Task: estimate the r2SCAN result for an O atom (bonded to 1 In, 1 Ga and 1 Zn; 3.76 Å from the defect) at an O vacancy holding one H (charge -1; as H on metal; the missing O was bonded to 3 In; nearest metals In at 2.0 Å, In at 2.6 Å, In at 2.9 Å, Zn at 3.1 Å and In at 3.6 Å) in low-density a-InGaZnO4 model with ρ = 4.75 g·cm⁻³ (remark: such values missed their lab check; a learned potential made the glass; metals trap two of the electrons, and in HSE06 such forms are almost never as stable as charge +1).
Answer: ¹⁷O quadrupole coupling C_Q (eQV_zz/h) 5.02 MHz and η (EFG) 0.25